Computed values

OH-terminated α-cristobalite SiO2(101) with 4.9 single Si-OH groups per nm², band of the Si-O stretch of OH bonded to Hf and Si (one mode per cell) at the reacting site after the step Hf-O-H* + HfCl4 → Hf-O-HfCl3* + HCl (earlier: HfCl4 binds at O-H and loses Cl as HCl, then H2O replaces the grafted group's Cl with OH, releasing HCl (three times)), 1.6 nm² surface cell
functional: r²SCAN+rVV10
remark: such values missed their lab check in r2SCAN+rVV10; the product may have lower forms; less sure, as it couples to atoms that were held
ν̃_harm: 819 cm^-1
ω_harm (D in place of H): 792 cm^-1